Crystal & Space group & Case & Theory & Remark & Average electron effective mass [m_0] \\
\hline
VS₂H & R3m, No. 160 & +2% uniaxial strain along [1-100] & rVV10 & doubtful & 1.15 \\